Simulation summary

4H-silicon carbide (space group P6₃mc, #186), pair made of C on the Si site and C on the Si site, 4H polytype, charge +1, spin 1/2, on the quasi-cubic site of Si and the quasi-cubic site of Si, about C1 symmetry, nucleus: Si with 4 C at 1.87 to 1.90 Å, 1.9 Å from the atom with the most spin; DD-PBE0 on HSE06 geometries (remark: the isotropic part lacks core polarization); isotropic ²⁹Si hyperfine coupling a 31.2 MHz; axial ²⁹Si hyperfine coupling b (A∥ = a + 2b) 0.69 MHz
Si monovacancy near the interface between HfO₂ and Si(001), 1.6 Å into the Si from interface 2, the lower (001) face of Si against HfO2, at a site bonded to 4 Si; r²SCAN (remark: one site in one model; the defect moves or rebonds away from this site; includes a wider rearrangement of the stack; not converged with the cell's size; a charge may be bound only by the small cell; the same calculation in HSE06 missed its lab check); transition level above valence band of Si (+1/-1) 0.59 eV
fluorinated bixbyite In2O3(111), with 3.4 F per nm², ligand transfer F* + Zn(CH3)2 → CH3* + ZnF(CH3), which hands CH3 to a top In atom (originally bonded to 3 O and 3 F), 1.78 nm² cell; RPBE//r2SCAN+rVV10 (remark: not checked against measurements); reaction energy (from the separated reactants to the separated products) 0.91 eV; reaction energy (from the separated reactants to the adsorbed products, before desorption) 0.43 eV; desorption energy of the gaseous product 0.48 eV
CH₃O coadsorbed with EtCp on Rh(111) (EtCp preadsorbed at 1.9 nm⁻²), surface cell area 1.57 nm²; rev-vdW-DF2; shortest bond from adsorbate O to surface Rh 2.14 Å; C-H bond length within the adsorbate 1.11 Å; C-O bond length within the adsorbate 1.42 Å
Ge–N bond-breaking step in wet etching of surface-oxidized germanium nitride by aqueous HF with H₃O⁺ (GeF₃-NH₂ cluster), associative reaction path, 1 M etchant as a preformed complex, 3 added explicit waters; ωB97M-V/C-PCM//B3LYP-D4 (remark: this method missed its lab check); Gibbs energy of the reactant complex relative to the separated reactants (25 °C) 34.2 kJ/mol; Gibbs energy of the first transition state relative to the separated reactants (Ge-F forms and H transfer, 25 °C) 32.4 kJ/mol; Gibbs energy of the first intermediate relative to the separated reactants (adduct, 25 °C) 5.9 kJ/mol; Gibbs energy of the second intermediate relative to the separated reactants (adduct, 25 °C) -48.0 kJ/mol; Gibbs energy of the third transition state relative to the separated reactants (Ge-O forms and H transfer, 25 °C) -47.0 kJ/mol; Gibbs energy of the third intermediate relative to the separated reactants (adduct, 25 °C) -88.9 kJ/mol
monoclinic zirconia (space group P2₁/c, #14), Li atom occupying a Zr lattice site, charge -2, spin 1/2, about C1 symmetry, nucleus: Zr with 7 O at 2.03 to 2.25 Å, 2.17 Å from the atom with the most spin; PBEsol on HSE06 geometries (remark: this charge is never the stable one; the isotropic part is numerically unsure by about 3 MHz; the isotropic part lacks core polarization); isotropic ⁹¹Zr hyperfine coupling a 9.53 MHz
reaction AlH2(hfac)* → AlH(hfac)* + H* on Al/Cu-terminated θ-CuAl2(101), hfac: hexafluoroacetylacetonate; RPBE//rev-vdW-DF2 (remark: the barrier may be too low, as DFT didn't follow the whole path); activation barrier from the adsorbed reactant 0.40 eV; energy of the transition state relative to the gas-phase reactant 0.11 eV
loss of H⁺ and H₂O from the neutral complex [Sr(C₆H₆O₇)(H₂O)₆] to form [Sr(C₆H₅O₇)(H₂O)₅]⁻ in water, ligand, in any protonation state: citrate; r2SCAN-D4/SMD//B3LYP-D4 with 12 explicit outer waters (remark: the same calculation in ωB97M-V/SMD missed its lab check; the method's mean absolute error on like measurements is 2.6 log units); pKa at 25 °C 1.3